formula	case	functional	remark	result
(Ta, N)-codoped Pbcn HfO$_{2}$ with 6.25% of the cations replaced by Ta and 3.12% of the anions by N	fully relaxed Hf$_{30}$Ta$_{2}$O$_{62}$N$_{2}$ supercell, one special quasi-random structure	r2SCAN+rVV10	-	average QTAIM atomic charge of Ta 2.92 e; average QTAIM atomic charge of Hf 2.74 e; average QTAIM atomic charge of O -1.37 e; average QTAIM atomic charge of N -1.63 e
I-transfer step from adsorbed MoOI to the Mo(110) surface, MoOI* → MoO* + I*	-	r2SCAN+rVV10//rev-vdW-DF2	this method puts whole depositions too far uphill	surface reaction energy ΔE, each adsorbate in its own cell 0.25 eV